Simulation summary

LiAgCl₂ (P4̄m2, tetragonal); AFQMC; atomisation energy per atom 3.145 eV per atom
ZnAlSbSe (R3m, rhombohedral); AFQMC; atomisation energy per atom 3.151 eV per atom
Sr₂MgB₂O₆ (C2/m, monoclinic); AFQMC; atomisation energy per atom 6.136 eV per atom
SnSe₂ (I4̄2d, tetragonal); AFQMC; atomisation energy per atom 3.256 eV per atom; vs measured: SnSe2 (P-3m1): cohesive energy = 3.03 eV per atom (heats of formation)
KNaMg₂P₂ (P4mm, tetragonal); AFQMC; atomisation energy per atom 2.777 eV per atom
Na₂TeF₆ (P3̄1m, trigonal); AFQMC; atomisation energy per atom 3.551 eV per atom
LiSH (Ama2, orthorhombic); AFQMC; atomisation energy per atom 3.243 eV per atom
Mg2Cl3Br (Pmm2); AFQMC; atomisation energy per atom 3.424 eV per atom
BaCaB₂O₅ (C2, monoclinic); AFQMC; atomisation energy per atom 6.260 eV per atom
zincblende CdS (F4̄3m, cubic); AFQMC; atomisation energy per atom 2.856 eV per atom; vs measured: CdS (phase not stated): cohesive energy = 128 kcal/mol (atomization energy per formula unit)
MgGeO₃ (R32, rhombohedral); AFQMC; atomisation energy per atom 5.112 eV per atom
BiPTe2IBr (Pm); AFQMC; atomisation energy per atom 2.485 eV per atom
ordered CaSe₀.₅S₀.₅ (R3̄m, rhombohedral); AFQMC; atomisation energy per atom 4.697 eV per atom
Ba₂SeH₂ (I4/mmm, tetragonal); AFQMC; atomisation energy per atom 3.510 eV per atom
CsGaH₄ (F4̄3m, cubic); AFQMC; atomisation energy per atom 2.459 eV per atom
InSeI (C2/m, monoclinic); AFQMC; atomisation energy per atom 2.869 eV per atom
rhombohedral BiAlO3 (R3c); AFQMC; atomisation energy per atom 5.173 eV per atom
GaAl₂BP₄ (Pm, monoclinic); AFQMC; atomisation energy per atom 4.272 eV per atom
KSbS₂ (C2/c, monoclinic); AFQMC; atomisation energy per atom 3.272 eV per atom
BaC₂ (C2/c, monoclinic); AFQMC; atomisation energy per atom 5.771 eV per atom
SbNO (Cc, monoclinic); AFQMC; atomisation energy per atom 3.452 eV per atom
HgGaSeI (P3m1, trigonal); AFQMC; atomisation energy per atom 2.323 eV per atom
SrHN (Cmcm, orthorhombic); AFQMC; atomisation energy per atom 3.737 eV per atom
LiInO₂ (I4̄2d, tetragonal); AFQMC; atomisation energy per atom 4.312 eV per atom
SrCdH₂O₂F₂ (Pm, monoclinic); AFQMC; atomisation energy per atom 4.057 eV per atom
Ca₂MgO₃ (P3̄m1, trigonal); AFQMC; atomisation energy per atom 5.309 eV per atom
LiBO₂ (C2/c, monoclinic); AFQMC; atomisation energy per atom 5.801 eV per atom
Ca₂SF₂ (I4/mmm, tetragonal); AFQMC; atomisation energy per atom 5.098 eV per atom
ZnBAlS₄ (I4̄, tetragonal); AFQMC; atomisation energy per atom 4.232 eV per atom
CsBr₃ (R3̄m, rhombohedral); AFQMC; atomisation energy per atom 2.292 eV per atom
CaSF₆ (C2, monoclinic); AFQMC; atomisation energy per atom 3.717 eV per atom
BaPbCl₄ (P4/mmm, tetragonal); AFQMC; atomisation energy per atom 3.931 eV per atom